- amorphous InGaZnO4 (cooled at 3 K/ps), O atom (bonded to 1 In, 1 Ga and 1 Zn; 3.28 Å from the defect) at interstitial H (charge -1; as H on metal; nearest metals In at 1.8 Å, Ga at 1.9 Å, Ga at 2.5 Å, Ga at 2.8 Å and In at 3.8 Å): r2SCAN meta-GGA (remark: not checked against measurements; a learned potential made the glass; usually not the lowest form at this charge; includes a lasting rearrangement of the glass; without the cell's charged background, about 0.2 eV higher per unit of positive charge; with the core hole its sign may differ) initial-state O 1s binding-energy shift (relative to its element's mean in the defect-free film) -0.44 eV, initial-state O 1s binding-energy shift (relative to the same atom without the defect) -0.03 eV